Computed values

With PBE+D3(BJ), we obtain for HfSnS4 (P-3m1, no. 164) (+1% uniaxial strain along [11-20], other dimensions held) an average distance from each atom to its closest neighbor of 2.559 angstrom, a shortest bond length from S to its first coordination sphere of 2.547 angstrom and a maximum first-shell S–neighbour separation r_max of 2.583 angstrom.

Calculations on Mn2CrGaO5 (P63/mmc, no. 194) with PBE+U yield a total magnetic moment per atom of 1.44 μ_B/atom.

Calculations on HfSn3O8 (P2) (on the lattice of HfTi3O8) with optB88-vdW yield a calculated min. direct gap of 3.188 eV.

With PBE+D3(BJ), we obtain for HgZnTe2 (R3m, no. 160) an incompressibility of 44 GPa.

With PET-MAD-S 1.6+D3(BJ) (machine-learned potential), we obtain for ZrTiO4 (zirconium titanate) (Pmma, no. 51) (+0.75% uniaxial strain along [010]) a V/N of 12.8 Å3/atom.

With DFT-PBE, we obtain for GaAlNSb (R3m) a volumetric mass density of 5.144 g/cm3, an average distance from each atom to its closest neighbor of 2.126 angstrom, a length of lattice vector a of 3.176 angstrom, a c-axis lattice parameter of 25.77 angstrom and a ⟨dNN⟩ (Sb site, 4-fold coordination) of 3.065 angstrom.

Calculations on Li3SeS2 (P4/mmm, no. 123) (at 10 GPa) with DFT-PBE yield a (V − V0)/V0 of -14.32 %.

Calculations on TiSn2Si3O12 (P2, no. 3) (-1% biaxial strain in the (100) plane) with DFT-PBE yield a calculated Eg of 3.44 eV.